Computed values

Q: What does r2SCAN+D3(BJ)-ATM give for neutral V(P) (site 3 of 3) in monoclinic As3Ga7P3Sb (space group #8) (relative to the pure elements, supercell of 42 atoms)?
A: The defect formation enthalpy ΔHf is 3.8 eV.

Task: estimate the HSEsol result for N substituting for O in CaIrO3 (space group P6322) (1 in 18).
Answer: density of states within about 0.4 eV of the Fermi energy 0.246 states/eV per atom

Task: estimate the r2SCAN result for neutral Ir(Mg) (next to 2 Ir and 7 Mg) in orthorhombic IrMg6 (space group #63) (42-atom supercell, Ir-rich conditions).
Answer: defect formation enthalpy ΔHf 0.4 eV

Task: estimate the HSEsol result for a (110) slab of Co2SiTi (~8 Å thick, outermost Co replaced by Rh).
Answer: calculated band gap 0.0 eV

Q: What does HSE06 give for a (001) slab of orthorhombic Br3FeTl (space group #62) (thickness t = 7.5 Å)?
A: The calculated band gap is 3.6 eV.

Q: What does r2SCAN+rVV10 give for Cl substituting for O (next to 2 Zr) in Ba3Zr2TaO9 (space group P-3m1) (1 in 18)?
A: The density of states within about 0.4 eV of the Fermi energy is 0.215 states/eV per atom.

Q: What does OFR2 give for Al(Sn) in hexagonal GaSn3Zr5 (space group #193) (substituted fraction x = 1/12)?
A: The density of states within about 0.4 eV of the Fermi energy is 0.659 states/eV per atom.

Task: estimate the r2SCAN result for Pt substituting for Ni in MoNi2 (space group P6/mmm) (1 in 24).
Answer: density of states within about 0.4 eV of the Fermi energy 1.054 states/eV per atom

Task: estimate the r2SCAN result for a (110) slab of tetragonal Ga5Ni4Ru (space group #123) (thickness t = 8.3 Å).
Answer: density of states within about 0.2 eV of the Fermi energy 0.564 states/eV per atom

Q: What does SevenNet-0 (machine-learned potential) give for hexagonal Ni6ScSi6 (space group #191)?
A: The formation energy per atom is -0.6 eV/atom.

Task: estimate the PBEsol result for ZrNb2Al (space group P4/mmm).
Answer: density of states within about 0.4 eV of the Fermi energy 0.944 states/eV per atom

Task: estimate the r2SCAN-L result for trigonal SiTiZr (space group #157).
Answer: density of states within about 0.4 eV of the Fermi energy 0.754 states/eV per atom

Q: What does PBEsol give for a (100) slab of tetragonal As2Cu2Sr (space group #129) (thickness t = 10.6 Å)?
A: The density of states within about 0.2 eV of the Fermi energy is 0.325 states/eV per atom.

Q: What does optPBE-vdW give for In substituting for Sn (site 1 of 2) in ZrSn3Se8 (space group P2/m) (1 in 9)?
A: The density of states within about 0.4 eV of the Fermi energy is 0.430 states/eV per atom.

Q: What does r2SCAN give for a (110) slab of tetragonal GaInPd2 (space group #123) (thickness t = 6.5 Å) (remark: doubtful)?
A: The density of states within about 0.2 eV of the Fermi energy is 0.599 states/eV per atom.

Q: What does BEEF-vdW give for monoclinic IS17Se36 (space group #5)?
A: The largest atomic spin magnetic moment is 0.178 μ_B.

Q: What does vdW-DF-cx give for Hf(Lu) (site 2 of 2) in X1-LSO (substituted fraction x = 1/8) (remark: doubtful: differences from other cells or methods may come from unequal k-meshes, smearings or other settings)?
A: The largest atomic spin magnetic moment is 0.519 μ_B.

Q: What does HSE06 give for neutral Se(P) in monoclinic PSSc4Se2 (space group #10) (supercell of 32 atoms)?
A: The density of states within about 0.4 eV of the Fermi energy is 0.375 states/eV per atom.

Q: What does PET-OMat-S (machine-learned potential) give for orthorhombic NbSi4Ti (space group #22)?
A: The atomic volume is 14 Å³ per atom.

Task: estimate the r2SCAN result for Lu(Zr) (site 2 of 2) in orthorhombic Bi2Ni4Sb2Zr3 (space group #42) (substituted fraction x = 1/9).
Answer: a 8.667 Å, b-axis length 8.651 Å, c 12.28 Å, average distance from the dopant site to its 4 nearest neighbors 2.665 Å and volumetric strain based on volume per atom 0.690 %

Task: estimate the HSE06 result for S(Cl) in orthorhombic BaCl2O6 (space group #43) (substituted fraction x = 1/8).
Answer: a 11.95 Å, b-axis length 13.40 Å, c 7.828 Å, average distance from the dopant site to its 3 nearest neighbors 1.469 Å and volumetric strain based on volume per atom 0.450 %

Q: What does HISS+SOC give for a sheet of ScTaO4 (space group P2/m) (2 layers)?
A: The valence band maximum below the vacuum level is 9.8 eV.

Task: estimate the r2SCAN+rVV10 result for orthorhombic Ag3Ca2Y4 (space group #38) (remark: doubtful: it includes the strain energy of another functional's geometry).
Answer: mixing enthalpy with respect to P-62m Ca2Ag and P-62m Y2Ag 60.87 meV/atom

Task: estimate the PBEsol result for a (10-10) slab of rhombohedral CoHO2 (space group #166) (thickness t = 5.8 Å).
Answer: γ_surf 2.5 J/m^2

Q: What does PBEsol give for tetragonal IrO4Ru (space group #109)?
A: The bulk modulus K is 293 GPa.

Q: What does BEEF-vdW give for a (100) slab of tetragonal CuP2Pd7 (space group #139) (thickness t = 5.8 Å) (remark: doubtful)?
A: The density of states within about 0.2 eV of the Fermi energy is 0.394 states/eV per atom.

Q: What does PBEsol give for a (110) slab of tetragonal Al4Co3Mn (space group #123) (thickness t = 4.0 Å) (remark: doubtful)?
A: The spin polarisation near the Fermi level is -38.54 %.

Q: What does PBEsol give for monoclinic Co8Nb5Ta3 (space group #8)?
A: The atomic volume is 14 Å³ per atom.

Task: estimate the r2SCAN+rVV10 result for Mn substituting for V in V2PdAuS4 (space group P-3m1) (1 in 8).
Answer: ΔE_sub 1.9 eV

Q: What does PBEsol give for monoclinic GeSn (space group #8)?
A: The atomic volume is 29 Å³ per atom.

Task: estimate the PBEsol result for the (010) surface of In2AlP3 (space group Cmc21) (10.5 Å film).
Answer: γ_surf 0.6 J/m^2

Q: What does HSE06 give for an isolated sheet of monoclinic SnPO3F (tin(II) monofluorophosphate) (space group #14) (2 monolayers)?
A: The electron affinity is 2.4 eV.